{"compound": "BaCu2O4", "space_group": "Fmmm", "system": "temperature: 300", "method": "Boltzmann equation in r2SCAN+U", "orientation-averaged phonon thermal conductivity at T = 300 K from r²SCAN+U Boltzmann transport calculations [W/m·K]": 13.73, "r2SCAN+U phonon thermal conductivity at 300 K in the direction of poorest heat conduction [W/m·K]": 4.08, "lattice thermal conductivity anisotropy κ_max/κ_min at 300 K (r2SCAN+U)": 7.6, "r2SCAN+U average phonon linewidth-to-frequency ratio at 300 K [%]": 1.4, "off-diagonal share of the phonon thermal conductivity at 300 K in an r2SCAN+U BTE calculation [%]": 2.47}
{"compound": "CsCuO", "space_group": "I4/mmm", "system": "temperature: 300", "method": "Boltzmann equation in r2SCAN+U", "orientation-averaged phonon thermal conductivity at T = 300 K from r²SCAN+U Boltzmann transport calculations [W/m·K]": 1.21, "minimum over directions of the lattice thermal conductivity κl at 300 K from Boltzmann transport using r2SCAN with a Hubbard U correction [W/m·K]": 1.16, "κL,max/κL,min at 300 K from the r²SCAN+U phonon BTE": 1.14, "r2SCAN+U average phonon linewidth-to-frequency ratio at 300 K [%]": 4.4, "fraction of the lattice thermal conductivity from wave-like tunneling at 300 K in r2SCAN with a Hubbard U correction [%]": 12}
{"compound": "V2SiO4", "space_group": "Fd-3m", "system": "temperature: 300, grain: 20", "method": "Boltzmann equation in r2SCAN+U", "remark": "without scattering by spins", "orientation-averaged phonon thermal conductivity at T = 300 K from r²SCAN+U Boltzmann transport calculations [W/m·K]": 35.50, "minimum over directions of the lattice thermal conductivity κl at 300 K from Boltzmann transport using r2SCAN with a Hubbard U correction [W/m·K]": 35.50, "κL,max/κL,min at 300 K from the r²SCAN+U phonon BTE": 1.00, "orientationally averaged lattice contribution to the thermal conductivity for a crystallite size of 20 nm at 300 K (DFT+U, r2SCAN functional) [W/m·K]": 8.8}
{"compound": "NiGeSi2O7", "space_group": "P1", "system": "temperature: 300", "method": "Boltzmann equation in r2SCAN+U", "remark": "without scattering by spins", "orientation-averaged phonon thermal conductivity at T = 300 K from r²SCAN+U Boltzmann transport calculations [W/m·K]": 10.46, "r2SCAN+U phonon thermal conductivity at 300 K in the direction of poorest heat conduction [W/m·K]": 9.80, "κL,max/κL,min at 300 K from the r²SCAN+U phonon BTE": 1.15}
{"compound": "Fe2OF3", "space_group": "Amm2", "system": "temperature: 300, grain: 50", "method": "Boltzmann equation in r2SCAN+U", "remark": "without scattering by spins", "orientation-averaged phonon thermal conductivity at T = 300 K from r²SCAN+U Boltzmann transport calculations [W/m·K]": 6.47, "minimum over directions of the lattice thermal conductivity κl at 300 K from Boltzmann transport using r2SCAN with a Hubbard U correction [W/m·K]": 5.67, "κL,max/κL,min at 300 K from the r²SCAN+U phonon BTE": 1.40, "orientationally averaged lattice contribution to the thermal conductivity for a crystallite size of 50 nm at 300 K (DFT+U, r2SCAN functional) [W/m·K]": 4.8}
{"compound": "α-VO(SO4)", "space_group": "P4/n", "system": "temperature: 300", "method": "Boltzmann equation in r2SCAN+U", "remark": "without scattering by spins", "orientation-averaged phonon thermal conductivity at T = 300 K from r²SCAN+U Boltzmann transport calculations [W/m·K]": 8.19, "r2SCAN+U phonon thermal conductivity at 300 K in the direction of poorest heat conduction [W/m·K]": 3.99, "lattice thermal conductivity anisotropy κ_max/κ_min at 300 K (r2SCAN+U)": 2.6}
{"compound": "3R-AgCoO2", "system": "temperature: 300", "method": "Boltzmann equation in r2SCAN+U", "orientation-averaged phonon thermal conductivity at T = 300 K from r²SCAN+U Boltzmann transport calculations [W/m·K]": 79.08, "r2SCAN+U phonon thermal conductivity at 300 K in the direction of poorest heat conduction [W/m·K]": 42.09, "lattice thermal conductivity anisotropy κ_max/κ_min at 300 K (r2SCAN+U)": 2.3, "r2SCAN+U average phonon linewidth-to-frequency ratio at 300 K [%]": 0.4, "off-diagonal share of the phonon thermal conductivity at 300 K in an r2SCAN+U BTE calculation [%]": 0.00}
{"compound": "WO3", "space_group": "P2_1/c", "system": "temperature: 300", "method": "Boltzmann equation in r2SCAN+U", "orientation-averaged phonon thermal conductivity at T = 300 K from r²SCAN+U Boltzmann transport calculations [W/m·K]": 8.57, "minimum over directions of the lattice thermal conductivity κl at 300 K from Boltzmann transport using r2SCAN with a Hubbard U correction [W/m·K]": 6.02, "κL,max/κL,min at 300 K from the r²SCAN+U phonon BTE": 1.84, "mean relative phonon linewidth at 300 K (BTE, r2SCAN+U) [%]": 1.80, "off-diagonal share of the phonon thermal conductivity at 300 K in an r2SCAN+U BTE calculation [%]": 6.17}
{"compound": "CuBe4O4F", "space_group": "P-3m1", "system": "temperature: 300, grain: 20", "method": "Boltzmann equation in r2SCAN+U", "orientation-averaged phonon thermal conductivity at T = 300 K from r²SCAN+U Boltzmann transport calculations [W/m·K]": 106.04, "minimum over directions of the lattice thermal conductivity κl at 300 K from Boltzmann transport using r2SCAN with a Hubbard U correction [W/m·K]": 40.84, "κL,max/κL,min at 300 K from the r²SCAN+U phonon BTE": 3.39, "mean relative phonon linewidth at 300 K (BTE, r2SCAN+U) [%]": 0.38, "off-diagonal share of the phonon thermal conductivity at 300 K in an r2SCAN+U BTE calculation [%]": 0.13, "orientationally averaged lattice contribution to the thermal conductivity for a crystallite size of 20 nm at 300 K (DFT+U, r2SCAN functional) [W/m·K]": 26.5}
{"compound": "CaAgNiReO6", "space_group": "P2_1", "system": "temperature: 300", "method": "Boltzmann equation in r2SCAN+U", "remark": "without scattering by spins", "orientation-averaged phonon thermal conductivity at T = 300 K from r²SCAN+U Boltzmann transport calculations [W/m·K]": 2.88, "minimum over directions of the lattice thermal conductivity κl at 300 K from Boltzmann transport using r2SCAN with a Hubbard U correction [W/m·K]": 2.65, "κL,max/κL,min at 300 K from the r²SCAN+U phonon BTE": 1.16}
{"compound": "MoF3", "space_group": "R32", "system": "temperature: 300", "method": "Boltzmann equation in r2SCAN+U", "remark": "without scattering by spins", "orientation-averaged phonon thermal conductivity at T = 300 K from r²SCAN+U Boltzmann transport calculations [W/m·K]": 4.72, "r2SCAN+U phonon thermal conductivity at 300 K in the direction of poorest heat conduction [W/m·K]": 3.23, "lattice thermal conductivity anisotropy κ_max/κ_min at 300 K (r2SCAN+U)": 2.4}
{"compound": "FeOF", "space_group": "P-6m2", "system": "temperature: 300, grain: 50", "method": "Boltzmann equation in r2SCAN+U", "remark": "without scattering by spins", "orientation-averaged phonon thermal conductivity at T = 300 K from r²SCAN+U Boltzmann transport calculations [W/m·K]": 19.32, "minimum over directions of the lattice thermal conductivity κl at 300 K from Boltzmann transport using r2SCAN with a Hubbard U correction [W/m·K]": 14.66, "κL,max/κL,min at 300 K from the r²SCAN+U phonon BTE": 1.95, "orientationally averaged lattice contribution to the thermal conductivity for a crystallite size of 50 nm at 300 K (DFT+U, r2SCAN functional) [W/m·K]": 11.7}